Simulation summary

- unsupported (001) nanosheet comprising 6 cationic layers of t-Hf₀.₅Zr₀.₅O₂ (P42/nmc), 3.6 x 3.6 x 5.2 Å reference cell for hkl, interleaved Hf and Zr planes, top and bottom surfaces each with 4 H₂O adsorbed per 26 Å² cell: r²SCAN+rVV10 (remark: not checked against measurements) energy of the crystal that it was cut from relative to the bulk monoclinic (P21/c) phase 94.5 meV per cation
- freestanding (101)-oriented ZrO₂ thin film 8 cation layers thick, cut from the ferroelectric orthorhombic Pca2_1 phase, polar axis along c, 3 HF adsorbed on each surface per 37 Å² cell: one-shot HSE06 on r²SCAN+rVV10 orbitals and geometries (remark: not checked against measurements) energy of the crystal that it was cut from relative to the bulk monoclinic (P21/c) phase 62.4 meV per cation
- a free-standing (110) film of 5 cation layers cut from polar orthorhombic (Pmn21) HfO2, indexed on a 3.4 × 5.1 × 3.8 Å cell, in-plane lattice relaxed, with areas as cut, bare: LDA on r²SCAN+rVV10 geometries (remark: not checked against measurements) energy of the crystal that it was cut from relative to the bulk monoclinic (P21/c) phase 101.0 meV per cation